Computed values

We ran GGA-PBEsol on Mg2Zn2S3Te (No. 156) (remark: without LO-TO splitting) and found that its highest zone-center phonon frequency is 387 cm⁻¹.